Simulation summary

[r2SCAN on HSE06 geometries] alpha-quartz SiO2 [P3221], B on Si's site next to interstitial H, charge +1, spin 1/2, about C1 symmetry, nucleus: O with 1 B at 1.37 Å and 1 Si at 1.63 Å, 2.38 Å from the atom with the most spin (remark: HSE06, which gave the structure, may spread the hole too far; in a test radical the isotropic part was over 25% off the all-electron value): isotropic ¹⁷O HFCC = -6.44 MHz, ¹⁷O dipolar hyperfine coupling T (A∥ = a_iso + 2T) = -7.53 MHz